At the r2SCAN meta-GGA level, cleavage through a sheet of Pd on Cu sites in the (100) plane of Cu (Fm-3m) (3.92 Pd per nm² or 1 per 4 primitive cells of the plane, neutral cell, cut between atomic planes 1.79 Å apart) shows a rigid separation energy (at a rigid opening of 2.2 Å) of 3.153 J/m² and a rigid separation energy (rigidly separated, far apart) of 3.475 J/m².
According to r2SCAN meta-GGA, decohesion at a (111) layer of interstitial hydrogen atoms in CoSi$_2$ (Fm$\bar{3}$m, no. 225) (fluorite-type structure, 2.05 H per nm² or 1 per 4 primitive cells of the plane, neutral cell, cut between atomic planes 1.53 Å apart, with Si outermost on both sides) (remark: the guest affects this cut only indirectly) has a rigid separation energy (rigidly separated, far apart) of 3.440 J/m².
At the r2SCAN meta-GGA level, cleavage fracture on a (001) plane decorated with Ru_Mo substitutional defects in MoSi$_2$ (I4/mmm, no. 139) (C11b structure, 2.44 Ru per nm² or 1 per 4 primitive cells of the plane, neutral cell, cut between atomic planes 1.33 Å apart, with Si outermost on both sides) shows a rigid separation energy (at a rigid opening of 0.25 Å) of 0.395 J/m², a rigid separation energy (at a rigid opening of 0.45 Å) of 1.021 J/m², a rigid separation energy (at a rigid opening of 0.56 Å) of 1.402 J/m², a rigid separation energy (at a rigid opening of 0.65 Å) of 1.714 J/m², a rigid separation energy (at a rigid opening of 0.9 Å) of 2.527 J/m² and a rigid separation energy (at a rigid opening of 1.4 Å) of 3.695 J/m².